When Cr migration by the vacancy mechanism in PtAl2 (space group Fm-3m) (on Al's site, paired with a vacancy of Al) is calculated with PBEsol on r²SCAN geometries (remark: the same calculation in r2SCAN missed its lab check), the activation energy of diffusion at a fixed vacancy concentration is 0.95 eV. When vacancy-mediated Ti diffusion in RuSi (space group Pm-3m) (replacing ruthenium, with a ruthenium-site vacancy as its partner) is calculated with optB86b-vdW on r²SCAN geometries (remark: the same calculation in r2SCAN missed its lab check; an upper bound; sensitive to the numerical settings), the activation energy of diffusion at a fixed vacancy concentration is 3.31 eV.